RPBE predicts that the CdIn2SnAs4(110) surface [I-42m] has a surface energy σ of 0.36 J m-2.
r2SCAN+rVV10 gives the Hf4Cd2N(210) surface [Fd-3m] a surface energy σ of 1.92 J m-2.
r2SCAN+rVV10 gives the MgBeSn2P4(101) surface [I-4] a surface energy σ of 0.92 J m-2.
r2SCAN meta-GGA gives the Hf4GaN2(10-11) surface [P63/mmc] a surface energy σ of 2.01 J m-2.
r2SCAN+rVV10 gives the Sc3InO(100) surface [Pm-3m] a surface energy σ of 1.42 J m-2.
r2SCAN meta-GGA predicts that the Sc2PdGe(11-2) surface [P21/m] has a surface energy σ of 1.21 J m-2.
r2SCAN meta-GGA predicts that the ordered Hg0.8Cd0.2Se(130) surface [I-4] has a surface energy σ of 0.27 J m-2.
r2SCAN meta-GGA gives the orthorhombic perovskite CdSnO3(100) surface a surface energy σ of 1.36 J m-2.
r2SCAN+rVV10 gives the Y4PbS2(130) surface [Cmcm] a surface energy σ of 0.93 J m-2.
r2SCAN meta-GGA gives the Ba3Pt4Bi4(013) surface [Immm] a surface energy σ of 0.62 J m-2.
r2SCAN meta-GGA gives the (011) surface of PbBi16O19(SO3)7 [P1] (remark: perhaps lowered by a distortion) a surface energy σ of 0.38 J m-2.
r2SCAN+rVV10 predicts that the Cu3SbTe4(102) surface [I-42m] has a surface energy σ of 0.42 J m-2.
r2SCAN meta-GGA predicts that the TiFe6Ge6(0001) surface [P6/mmm] has a surface energy σ of 1.28 J m-2.
r2SCAN+rVV10 gives the (10-1) surface of Tl3SiTe3 [P-1] a surface energy σ of 0.27 J m-2.
r2SCAN+rVV10 gives the NiGeSb(100) surface [P21/c] (alternative termination, non-spin-polarized) a surface energy σ of 1.18 J m-2.
r2SCAN meta-GGA gives the Ba15PbO4F24(201) surface [Cm] a surface energy σ of 0.37 J m-2.
r2SCAN meta-GGA gives the Zn2SnS4(112) surface [I-4] a surface energy σ of 0.56 J m-2.
r2SCAN meta-GGA gives the (13-1) surface of Al5As3Se3 [Cm] a surface energy σ of 0.76 J m-2.
r2SCAN meta-GGA gives the beta′-MoO3(010) surface a surface energy σ of 0.29 J m-2.
r2SCAN meta-GGA gives the TaNi(110) surface [Cmcm] (spin-paired calculation) a surface energy σ of 2.69 J m-2.
r2SCAN meta-GGA predicts that the Ti6Ge5(011) surface [Ibam] has a surface energy σ of 1.69 J m-2.
DFT (PBEsol) predicts that the Mo2IrB2(010) surface [Pnnm] has a surface energy σ of 3.12 J m-2.
r2SCAN meta-GGA gives the (201) surface of HfTiC [C2/m] a surface energy σ of 2.07 J m-2.
r2SCAN+rVV10 predicts that the (110) surface of ThRu3C [Pm-3m] has a surface energy σ of 2.61 J m-2.